DFT results

Within r2SCAN+rVV10, tetragonal Ba2HfSe4 (space group I4/mmm) is found to have an electron effective mass in the ab plane of 0.17 m_e.
Within r2SCAN+rVV10, monoclinic K3BiPu2S6 (space group C2/m) is found to have an electron effective mass along the a axis of 8.7 m_e and a m_e* along b of 23 m_e.
orthorhombic BaTb2ZnO5 (space group Pnma) was studied in r2SCAN, where its m_e* along b equals 0.73 m_e, its electron effective mass along [001] equals 0.94 m_e and its electron effective mass along the a axis equals 2.1 m_e.
monoclinic Na2PdH2F8 (space group C2/m) was studied in r2SCAN, where its m_e* along b equals 6.8 m_e, its effective electron mass at 14° to the ab-plane normal equals 8.4 m_e and its electron effective mass at 14° from the a axis equals 13 m_e.
monoclinic Sr3Ti2VO9 (space group C2/m) was studied in r2SCAN+U, where its m_e* (2° from [101]) equals 0.55 m_e and its electron mass transverse to that direction equals 1.2 m_e.
rhombohedral NaBa3TaS6 (space group R-3c) was studied in r2SCAN+rVV10, where its electron effective mass in the ab plane equals 1.2 m_e and its electron effective mass along [001] equals 0.70 m_e.
Within r2SCAN, monoclinic Cs2LiCr(CN)6 (space group P21/c) is found to have a m_e* along b of 3.0 m_e and an electron effective mass along the a axis of 3.6 m_e.
Within r2SCAN+rVV10, triclinic C26H37ClO6SSi (space group P1) is found to have an electron effective mass along the a axis of 12 m_e.